Computed values

Calculations on the reaction CH3CH2I* → CH2CH2I* + H* on Mo(110) precovered with 1.7 C6H6 per nm² (1.75 nm² cell) with r²SCAN+rVV10//rev-vdW-DF2 (remark: the same calculation in rev-vdW-DF2 missed its lab check on clean surfaces' barriers; the clean surface's value is doubtful; the saddle is mainly another motion than the bond's breaking; a reactant or product has no intact minimum; the clean surface's cell may differ in width; further bonds break past the saddle; the top lies below the separated reactants or products) yield an energy of the transition state less that on the clean surface, both relative to the gas of 0.09 eV.

Calculations on the reaction Al(CH3)* → Al* + CH3* on Al-terminated γ-TiAl(110) precovered with 11.0 C per nm² (1.37 nm² surface supercell) with optB88-vdW//rev-vdW-DF2 (remark: the same calculation in rev-vdW-DF2 missed its lab check on clean surfaces' barriers; the layer has a lower arrangement that the search missed; the saddle has no imaginary mode on a rigid slab; the surface itself rearranges; counts from the reactant's rearranged layer; may include a further rebuilding of the surface) yield an energy of the transition state less that on the clean surface, both relative to the gas of -0.73 eV.

Calculations on the reaction Rh(acac)(cod)* → Rh(cyclo[CH2CH2CHCHCH2CHCHCH])(acac)* + H* on Rh(211) precovered with 5.6 CH3 per nm² (1.78 nm² cell, acac: acetylacetonate, cod: 1,5-cyclooctadiene) with RPBE//rev-vdW-DF2 (remark: the clean surface was searched harder than the layer; it binds differently on the clean surface) yield an energy of the transition state less that on the clean surface, both relative to the gas of 4.93 eV.

Calculations on HCOOH* dissociation to COOH* and H* on Ru(0001) with 1.9 preadsorbed methylcyclopentadienyl groups per nm² (1.59 nm² surface supercell) with rev-vdW-DF2 (remark: this method missed its lab check on clean surfaces' barriers; the clean surface's cell may differ in width) yield an energy of the transition state less that on the clean surface, both relative to the gas of 0.03 eV.

With rev-vdW-DF2, we obtain for HI* → H* + I* on Si-terminated Mo3Si(110) with 6.7 I/nm² preadsorbed (1.35 nm² surface supercell) (remark: this method missed its lab check on clean surfaces' barriers; it binds differently on the clean surface) an energy of the transition state less that on the clean surface, both relative to the gas of 0.61 eV.

Calculations on the dissociation of adsorbed IrF6 into adsorbed IrF5 and F on O-precovered Ir(211) (7.3 O atoms per nm²) (1.09 nm² surface supercell) with optB88-vdW//rev-vdW-DF2 (remark: the same calculation in rev-vdW-DF2 missed its lab check on clean surfaces' barriers; the layer rearranges into a higher form than its reference, and a lower one may exist; it binds differently on the clean surface) yield an energy of the transition state less that on the clean surface, both relative to the gas of 2.28 eV.

With r²SCAN+rVV10//rev-vdW-DF2, we obtain for the reaction SiH2I2* → SiHI2* + H* on Co/Si-terminated CoSi(100) precovered with 1.9 (Cp) per nm² (1.56 nm² surface supercell) (remark: the same calculation in rev-vdW-DF2 missed its lab check on clean surfaces' barriers; the slab's lower magnetic state isn't used; the clean surface's cell may differ in width; the clean surface's value is doubtful) an energy of the transition state less that on the clean surface, both relative to the gas of -0.28 eV.

With r²SCAN+rVV10//rev-vdW-DF2, we obtain for the reaction SiH4* → SiH3* + H* on Ru/Si-terminated CsCl-type RuSi(110) precovered with 8.2 Cl per nm² (0.97 nm² surface supercell) (remark: the same calculation in rev-vdW-DF2 missed its lab check on clean surfaces' barriers; the layer has a lower arrangement that the search missed; the surface itself rearranges; the layer rearranges into a higher form than its reference, and a lower one may exist; the search may have missed a lower arrangement of the layer) an energy of the transition state less that on the clean surface, both relative to the gas of 1.10 eV.